Calculated properties

a Si dangling bond (backed by three O) with added H near the interface of SiO2 on Si(001) (model 4), 3.3 Å into the amorphous SiO2 from interface 1 by r²SCAN (remark: one site in one model; its depth differs with its charge; a lower structure may be missing; the same calculation in HSE06 missed its lab check) => binding energy (positive if bound) relative to interstitial H 4.5 Å into the amorphous SiO2 (Fermi level at the VBM of Si) 2.19 eV, binding energy (positive if bound) relative to interstitial H 4.5 Å into the amorphous SiO2 (Fermi level at mid-gap of Si) 2.95 eV